We ran r2SCAN with HSE06 band edges on the point defect O_P in gamma-MnP4 (Wyckoff position 4a at (0.2, 0.25, 0.44), chemical potentials most favourable to the defect) and found that its energy of formation for net charge +1 with the electron chemical potential at the VBM is 1.91 eV and its energy of formation for net charge 0 with the electron chemical potential at the VBM is 2.74 eV.
We ran r2SCAN with HSE06 band edges on the point defect W_Tm in TmAcWO6 (P312) (at the allowed chemical potentials that minimize its formation energy) (remark: further charges may be stable) and found that its energy of formation for net charge +3 with the electron chemical potential at the VBM is -8.82 eV, its energy of formation for net charge +2 with the electron chemical potential at the VBM is -5.70 eV, its energy of formation for net charge +1 with the electron chemical potential at the VBM is -2.32 eV, its energy of formation for net charge 0 with the electron chemical potential at the VBM is 1.50 eV, its energy of formation for net charge -1 with the electron chemical potential at the VBM is 5.72 eV and its energy of formation for net charge -2 with the electron chemical potential at the VBM is 10.24 eV.
We ran r2SCAN with HSE06 band edges on the point defect O_i in Sr2Hf3O8 (C2/m) (at the allowed chemical potentials that minimize its formation energy) and found that its energy of formation for net charge +2 with the electron chemical potential at the VBM is 0.30 eV and its energy of formation for net charge +1 with the electron chemical potential at the VBM is 0.88 eV.
We ran r2SCAN with HSE06 band edges on the point defect Mn_Pt in Bi2Pt2O7 (Fd-3m) (equilibrated with the crystal's decomposition phases) (remark: further charges may be stable) and found that its energy of formation for net charge 0 with the electron chemical potential at the VBM is 0.24 eV and its energy of formation for net charge -1 with the electron chemical potential at the VBM is 1.43 eV.
When the point defect Mn_Ga in Sr6Y2Ga4O15 (C2) (4c site at fractional coordinates (0.01, 0.51, 0.23), growth optimized for forming this defect) is calculated with r2SCAN with HSE06 band edges (remark: further charges may be stable), the energy of formation for net charge 0 with the electron chemical potential at the VBM is 1.00 eV.
We ran r2SCAN with HSE06 band edges on the point defect O_F in niocalite (Ca7NbSi4O17F) (at the allowed chemical potentials that minimize its formation energy) and found that its energy of formation for net charge +1 with the electron chemical potential at the VBM is 0.20 eV, its energy of formation for net charge 0 with the electron chemical potential at the VBM is 1.25 eV and its energy of formation for net charge -1 with the electron chemical potential at the VBM is 2.95 eV.
When the point defect Mn_Sb in YSbS3 (P21/m) (at the allowed chemical potentials that minimize its formation energy) is calculated with r2SCAN+rVV10 with HSE06 band edges (remark: further charges may be stable), the energy of formation for net charge -1 with the electron chemical potential at the VBM is 1.19 eV.
We ran r2SCAN with HSE06 band edges on the point defect S_O in Ge3O4 (P42/mbc) (Wyckoff position 8g (0.33, 0.83, 0.25), chemical potential limit giving the lowest defect formation energy) (remark: further charges may be stable) and found that its energy of formation for net charge +1 with the electron chemical potential at the VBM is 0.77 eV.
We ran r2SCAN with HSE06 band edges on the point defect Nb_Al in BaAlNbO5 (C2/c) (at the allowed chemical potentials that minimize its formation energy) (remark: further charges may be stable) and found that its energy of formation for net charge +2 with the electron chemical potential at the VBM is -7.19 eV and its energy of formation for net charge +1 with the electron chemical potential at the VBM is -3.42 eV.
We ran r2SCAN with HSE06 band edges on La on Ba's site in Ba3CdTa2O9 (P-3m1) (site 2d at 1/3 2/3 0.34, in the growth that favours it most) (remark: further charges may be stable) and found that its energy of formation for net charge +1 with the electron chemical potential at the VBM is -2.38 eV.
We ran r2SCAN with HSE06 band edges on the point defect O_i in Cd3SiO5 (P4/nmm) (at the allowed chemical potentials that minimize its formation energy) and found that its energy of formation for net charge +2 with the electron chemical potential at the VBM is 0.73 eV and its energy of formation for net charge +1 with the electron chemical potential at the VBM is 0.34 eV.
We ran r2SCAN with HSE06 band edges on the point defect Ca_Al in CaAl2O4-II (Wyckoff site 4e at 0.3, 0.1, 0.89, growth conditions giving the lowest defect formation energy) and found that its energy of formation for net charge +1 with the electron chemical potential at the VBM is 1.25 eV.
We ran r2SCAN with HSE06 band edges on In on Nb's site in InNbO4 (P2/c) (in the growth that favours it most) and found that its energy of formation for net charge +4 with the electron chemical potential at the VBM is 1.40 eV, its energy of formation for net charge +3 with the electron chemical potential at the VBM is 1.69 eV, its energy of formation for net charge +2 with the electron chemical potential at the VBM is 2.27 eV, its energy of formation for net charge +1 with the electron chemical potential at the VBM is 3.45 eV, its energy of formation for net charge -1 with the electron chemical potential at the VBM is 5.12 eV and its energy of formation for net charge -2 with the electron chemical potential at the VBM is 6.76 eV.
We ran r2SCAN with HSE06 band edges on the point defect Mg_In in BaIn2O4 (P21/c) (Wyckoff site 4e at 0.08, 0.24, 0.19, growth conditions giving the lowest defect formation energy) (remark: further charges may be stable) and found that its energy of formation for net charge +2 with the electron chemical potential at the VBM is 0.23 eV, its energy of formation for net charge +1 with the electron chemical potential at the VBM is 0.84 eV, its energy of formation for net charge 0 with the electron chemical potential at the VBM is 1.36 eV and its energy of formation for net charge -1 with the electron chemical potential at the VBM is 2.28 eV.
When the point defect F_O in Mg2SiO4 (P-3m1) (Wyckoff position 6i (0.19, 0.81, 0.22), at the chemical potential limit that most favours the defect) is calculated with r2SCAN with HSE06 band edges, the energy of formation for net charge +1 with the electron chemical potential at the VBM is -2.65 eV, the energy of formation for net charge 0 with the electron chemical potential at the VBM is 2.65 eV and the energy of formation for net charge -1 with the electron chemical potential at the VBM is 7.72 eV.
When the point defect O_i in WO3 (P-421m) (at the allowed chemical potentials that minimize its formation energy) is calculated with r2SCAN with HSE06 band edges (remark: The perfect crystal gains by a distortion that a defect or a carrier set off in another calculation, so it is probably unstable at 0 K, and these numbers are for the undistorted form), the energy of formation for net charge +2 with the electron chemical potential at the VBM is 0.05 eV, the energy of formation for net charge +1 with the electron chemical potential at the VBM is 1.27 eV, the energy of formation for net charge 0 with the electron chemical potential at the VBM is 2.69 eV, the energy of formation for net charge -1 with the electron chemical potential at the VBM is 5.17 eV and the energy of formation for net charge -2 with the electron chemical potential at the VBM is 6.80 eV.